{"formula": "hydroxylated wurtzite ZnO(0001) (5.6 bridging OH/nm²)", "case": "surface Zn atom (bonded to 4 O; 1.3 Å below the adsorbate-free surface's top heavy atom; one of 2 alike) beside the adsorbed product of the step O-H* + ZnMe2 → O-ZnMe* + CH4, coverage 0.92 per nm²", "xc": "r2SCAN ΔSCF on r2SCAN+rVV10 geometries", "remark": "its lab check passed, but had no case like this; the slab has an unscreened polarization field; the slab's own field lowers the top's lines by roughly 0.2 eV against the substrate's; the product may have lower forms", "Zn 2p3/2 relative binding energy (substrate line set to zero) [eV]": 0.36, "initial-state component of the Zn 2p3/2 binding energy shift with respect to the substrate line [eV]": 0.26}